First-principles data

We ran MACE-MPA-0 (machine-learned potential) on Sr2LaFeO6 [Fm-3m] (remark: not the ground state) and found that its G_VRH is 38.63 GPa, its Young's modulus E in the Hill approximation is 104.0 GPa, its single-crystal elastic constant C11 is 199.8 GPa, its single-crystal elastic constant C12 is 69.52 GPa, its single-crystal elastic constant C44 is 26.83 GPa and its Poisson's ratio (Hill) is 0.346.
We ran PET-OMat-S (machine-learned potential) on MgMoCu2 [P4/mmm] and found that its G_VRH is 47.42 GPa, its Young's modulus E in the Hill approximation is 125.2 GPa, its single-crystal elastic constant C11 is 176.2 GPa, its single-crystal elastic constant C12 is 75.76 GPa, its single-crystal elastic constant C13 is 105.5 GPa and its single-crystal elastic constant C33 is 127.0 GPa.
When orthorhombic Cs1 Na2 O6 Rb1 Ti2 [#38] is calculated with MACE-MPA-0 (machine-learned potential), the G_VRH is 15.88 GPa, the Young's modulus E in the Hill approximation is 43.11 GPa, the maximum zone-centre vibrational frequency of the computational cell is 766.8 cm^-1, the Poisson's ratio (Hill) is 0.357, the longitudinal wave velocity of the polycrystalline aggregate is 4.267 km/s and the shear sound speed (polycrystalline) is 2.010 km/s.
When orthorhombic Ga1 N1 V1 Zr2 [#36] is calculated with PET-OMat-S (machine-learned potential), the G_VRH is 83.02 GPa, the Young's modulus E in the Hill approximation is 208.8 GPa, the maximum zone-centre vibrational frequency of the computational cell is 547.6 cm^-1, the alloy formation enthalpy from the Cmcm parent compounds Zr₃GaN and V₃GaN is 70.99 meV atom⁻¹, the Poisson's ratio (Hill) is 0.257 and the longitudinal wave velocity of the polycrystalline aggregate is 6.104 km/s.
We ran PBEsol on hexagonal Ba1 C1 Cs1 F1 O3 [#187] and found that its G_VRH is 17.34 GPa, its Young's modulus E in the Hill approximation is 45.68 GPa, its single-crystal elastic constant C11 is 71.74 GPa, its single-crystal elastic constant C12 is 34.04 GPa, its single-crystal elastic constant C13 is 20.93 GPa and its single-crystal elastic constant C33 is 79.48 GPa.
We ran PET-MAD-S 1.6 (machine-learned potential) on Ta2Pb [I4/mmm] and found that its G_VRH is 56.08 GPa, its Young's modulus E in the Hill approximation is 147.6 GPa, its single-crystal elastic constant C11 is 223.0 GPa, its single-crystal elastic constant C12 is 138.4 GPa, its single-crystal elastic constant C13 is 82.57 GPa and its single-crystal elastic constant C33 is 175.4 GPa.
When rhombohedral Br1 Ca2 P1 [#166] is calculated with PET-OMAD-S (machine-learned potential), the G_VRH is 23.12 GPa, the Young's modulus E in the Hill approximation is 57.26 GPa, the single-crystal elastic constant C11 is 77.61 GPa, the single-crystal elastic constant C12 is 22.45 GPa, the single-crystal elastic constant C13 is 18.68 GPa and the single-crystal elastic constant C33 is 57.20 GPa.
We ran MACE-MPA-0 (machine-learned potential) on hexagonal Ba1 Rb1 Sb1 [#194] and found that its G_VRH is 15.57 GPa, its Young's modulus E in the Hill approximation is 38.68 GPa, its single-crystal elastic constant C11 is 48.75 GPa, its single-crystal elastic constant C12 is 22.69 GPa, its single-crystal elastic constant C13 is 11.28 GPa and its single-crystal elastic constant C33 is 40.56 GPa.